{"formula": "ordered Sn0.25Ge0.625Si0.125", "sg": "P3m1", "case": "substitutional phosphorus on the germanium site (site 1 of 5), 5% P", "xc": "AM05", "remark": "doubtful", "electronic density of states near the Fermi level (within about 0.4 eV) [states/eV per atom]": 0.157}
{"formula": "tungsten vanadium sulfide WVS4", "sg": "Amm2", "case": "under -3% of biaxial strain in the (10-10) plane", "xc": "DFT-LDA", "electronic density of states near the Fermi level (within about 0.4 eV) [states/eV per atom]": 0.391, "maximum local spin moment [μ_B]": 0.000}
{"formula": "WSnSe4", "sg": "P-6m2", "xc": "DFT (r2SCAN)", "remark": "doubtful: the average over energy may be far from the value at the Fermi level itself, and can even change the other way", "electronic density of states near the Fermi level (within about 0.4 eV) [states/eV per atom]": 0.229}
{"formula": "GeSi3C3Sn", "sg": "P3m1", "case": "neutral carbon-site vacancy (site 1 of 3), 32-atom cell", "xc": "DFT-LDA", "electronic density of states near the Fermi level (within about 0.4 eV) [states/eV per atom]": 0.126}
{"formula": "NbMo2CN2", "sg": "P-6m2", "xc": "rVV10", "electronic density of states near the Fermi level (within about 0.4 eV) [states/eV per atom]": 0.273}
{"formula": "Na-Ag-In compound Na3AgIn2", "sg": "Fd-3m", "case": "substitutional lead on the indium site, 1 in 8", "xc": "AM05", "electronic density of states near the Fermi level (within about 0.4 eV) [states/eV per atom]": 0.346}
{"formula": "CdMg4SeTe4", "sg": "R-3m", "case": "Sb substituting for Mg (next to 6 Te), 6.25% Sb", "xc": "DFT (r2SCAN)", "electronic density of states near the Fermi level (within about 0.4 eV) [states/eV per atom]": 0.094}
{"formula": "PdNiSi", "sg": "Cm", "case": "As substituting for Si (next to 4 Ni and 5 Pd), 1 in 9", "xc": "DFT (PBE)", "electronic density of states near the Fermi level (within about 0.4 eV) [states/eV per atom]": 0.227}